Calculated properties

LiSb3O4Br2 in No. 38, (100) in-plane biaxial strain of -2% by r²SCAN+D4+SOC → harmonic mean of the directional hole effective masses 0.726 mₑ, strain energy Es 6.487 meV per atom, avg. in-plane stress (+ = tension) -3.147 GPa